compound, space group, system, method, remark, result
ZnInGaO4 (zinc indium gallium oxide), R3m, Ar(i), r²SCAN with HSE06 band edges, the carriers may be the host's own; a lower state may be missing; the host's gap may be too narrow; the carriers probably lie mostly on the host's atoms, trap level Et − Ev (+2/0) 1.91 eV; trap depth Ec − Et (+2/0) 1.12 eV
"initially bare anatase TiO2(101), after replacing 1.7 O per nm² by 2 F each", -, "reaction O(surface) + F2(g) → 2 F(surface) + 1/2 O2(g), 1.16 nm² cell", r²SCAN+rVV10, not checked against measurements, "integral reaction energy at this coverage, averaged from zero coverage -4.70 eV"
VSi2 (vanadium silicide), P6222, Ti(Si), LAK + defect scattering theory, "not checked against measurements; only the initial slope, as a whole at.% may add far less", "Δρ0,avg/c in the dilute limit 48.2 μΩ cm per at.%"
Nb4N3, I4/mmm, "Ru migration by the vacancy mechanism, on Nb's site, paired with a vacancy of Nb, rich limits set by the pure elements or spontaneous vacancies, ignoring other compounds", DFT-r2SCAN, this method missed its lab check; diffusion in real samples may be far faster, Nb-rich activation energy for diffusion via equilibrium vacancies 4.76 eV; N-rich activation energy for diffusion via equilibrium vacancies 3.13 eV
gaseous PtOCl2⁻, -, "doublet, anion of: dichlorooxoplatinum", PBE0-D3(BJ)//ωB97X-D3(BJ), -, Eel(quartet) − Eel(doublet) 0.15 eV
HfO2 (hafnium oxide), -, "primary O recoil, monoclinic baddeleyite, a < b < c, β = 99°, PKA coordinated by 4 Hf, 192-atom supercell at 0 K, recoil direction about 3° from [010] and 48° from the direction to a bonded neighbor, impact parameter 0.4 Å to the O atom 2.7 Å ahead, single trajectory at a PKA energy of 24.8 eV", r²SCAN molecular dynamics, "may be off, as a trajectory didn't conserve energy well", time of maximum E_pot 24.2 fs; PKA displacement at the potential energy maximum 2.60 Å; d_min(Hf–Hf) reached in the cell 3.02 Å; minimum Hf–O distance reached in the cell 1.60 Å; d_min(O–O) reached in the cell 1.23 Å
bare tungsten(110), -, "MoO2Cl2 adsorbed on a full inhibitor layer of trimethoxy(propyl)silane (bound by Si(nPr)(OMe)3 → SiC5H13O2* + CH2O* + ½ H2; 2.0 per nm²), surface cell area 1.48 nm²", transition-state theory on optB88-vdW//r²SCAN+rVV10, "not checked against measurements; the adsorbed precursor is ionized, so this holds only at about one per cell; the reference layer relaxed to a lower form; with estimated vibrations", "molecular desorption activation energy from the local Arrhenius slope at 400 °C 1.16 eV; lg(k_des/s⁻¹), molecular desorption, T = 250 °C 5.2; lg(k_des/s⁻¹), molecular desorption, T = 400 °C 7.8; lg(k_des/s⁻¹), molecular desorption, T = 550 °C 9.3"
MoSi2 (molybdenum silicide), I4/mmm, "B randomly substituted for Si, mean over directions with stationary atoms, defect-to-lattice-site ratio 3.2:100, or 5% of the silicon positions", r²SCAN + Kubo-Greenwood on PBEsol geometries, "not checked against measurements; over 15% unsure, as the sampled cells differ; the extrapolation to zero broadening is over 20% unsure; the cells have too few levels near the Fermi level for a sure extrapolation; may be somewhat high, as the method gives the perfect crystal a resistivity too; the host has few or slow carriers, so it may be off severalfold", residual (zero-temperature) resistivity 19.8 μΩ-cm; residual electrical resistivity normalized by defect concentration 6.2 μΩ cm per % of sites